Simulation summary

r2SCAN meta-GGA gives AgCuHgSnTe4 (space group I-4) (temperature: 300, doping: 20) a complexity factor with 10²⁰ electrons per cm³ at 300 K of 1.8, a complexity factor with 10²⁰ holes per cm³ at 300 K of 1.3 and a two-signed Seebeck coefficient at 300 K of -1 μV/K.